DFT results

* SrCaMnGaO5 (space group C2): r²SCAN+U rms displacement at 298 K (Sr, a) 0.076 Å, rms displacement at 298 K (Sr, b) 0.081 Å, rms displacement at 298 K (Sr, c) 0.083 Å, rms displacement at 298 K (Ca, a) 0.075 Å, rms displacement at 298 K (Ca, b) 0.088 Å, rms displacement at 298 K (Ca, c) 0.082 Å
* InCrCl6 (space group C2): r²SCAN+U+rVV10 rms displacement at 298 K (Cl, a) 0.135 Å, rms displacement at 298 K (Cl, b) 0.133 Å, rms displacement at 298 K (Cl, c) 0.143 Å